tetragonal Hf5BN4 in I4/m, No. 87, at 3 GPa by r2SCAN+rVV10+SOC => volume 11.8 Å³ per atom
hexagonal ZrTaAlC in P-6m2, No. 187 by DFT (r2SCAN) => density of states within about 0.2 eV of the Fermi level 0.365 states/eV per atom
2H-ZnSe, +1% uniaxial strain along [1-100] by DFT (r2SCAN) => mean transverse strain -0.281 %
Mo2Ru in I4/mmm by HSEsol => lowest optical phonon at the zone centre (negative if imaginary) -45.95 cm⁻¹
orthorhombic Cs3H2F in Immm, No. 71, at 1.5 GPa by hybrid DFT (HSE06) => theoretical smallest direct gap 3.807 eV
tetragonal BaRhSi3 in I4mm, No. 107 by DFT (PBEsol) => resistivity at 300 K 22.9 μΩ cm
tetragonal LaPtAl3 in I4mm, No. 107, on the lattice of SrPtAl3 by hybrid DFT (HSE06) => theoretical band gap 0.00 eV
tetragonal HfTiNbN3 in I4mm, No. 107, at 1.5 GPa by SevenNet-0 (machine-learned potential) => volume 10.9 Å³ per atom
rhombohedral CsLaTe2 in R3m, No. 160, -1.2% uniaxial strain along [11-20] by TASK => theoretical band gap 2.90 eV
monoclinic AuGaSeS in C2, No. 5 by DFT (r2SCAN) => static permittivity 9.2
orthorhombic ScSeCl in Pmmn, No. 59 by r2SCAN+D3(BJ) => energy of formation -2.21 eV per atom
tetragonal InGa2AlAs4 in I-42m, No. 121 by PET-OMAD-S (machine-learned potential) => lowest optical phonon at the zone centre (negative if imaginary) 58.15 cm⁻¹